bare anatase TiO2(101), ordered monolayer of the phosphonic acid C18H39O3P (R-PO(OH)2 → RPO3H* + H*, R = octadecyl, H* on a surface anion) by BEEF-vdW on rev-vdW-DF2 geometries (remark: not checked against measurements; a small difference, which magnifies errors; at one density or more, protons moved, so the layer isn't quite the equation's product) -> energy change per molecule added on taking the packing density from 3.45 to 5.17 per nm² (negative if energy is released) -1.4 eV
bulk solid ScF3 (space group Pm-3m), etch reaction ScF3(s) + CH4(g) → ScF2(CH3)(g) + HF(g) by HSE06-D3(BJ)//r²SCAN+rVV10 (remark: only r2SCAN+rVV10 has a lab check's verdict) -> overall reaction energy per removed atom 6.23 eV
surface-fluorinated α-Al2O3(0001), 15.3 F nm⁻², ligand transfer F* + Zn(CH3)2 → CH3* + ZnF(CH3), which hands CH3 to a top Al atom (originally bonded to 3 O and 3 F), 1.37 nm² slab cell by transition-state theory on r²SCAN+rVV10 (remark: this method missed its lab check on barriers; a surface atom is also pulled from its site; the products lie above the transition state) -> lg(r/s⁻¹) per free surface site at 150 °C, starting from the gas at a pressure of 1 Torr -16.6, lg(r/s⁻¹) per free surface site at 250 °C, starting from the gas at a pressure of 1 Torr -13.0, lg(r/s⁻¹) per free surface site at 350 °C, starting from the gas at a pressure of 1 Torr -10.5, log10 of the unimolecular rate constant in s⁻¹ at 150 °C, adsorbed state to transition state -8.8, log10 of the unimolecular rate constant in s⁻¹ at 250 °C, adsorbed state to transition state -4.7, log10 of the unimolecular rate constant in s⁻¹ at 350 °C, adsorbed state to transition state -1.9
amorphous In2O3, O atom (bonded to 4 In; 2.66 Å from the defect) at an O vacancy holding two H (charge +2; as one H on metal and a hydroxyl; the missing O was bonded to 4 In; nearest metals In at 1.9 Å, In at 2.2 Å, In at 2.3 Å, In at 2.5 Å and In at 3.7 Å) by LAK on r²SCAN geometries (remark: such values missed their lab check; a learned potential made the glass) -> ¹⁷O QCC (C_Q) 2.82 MHz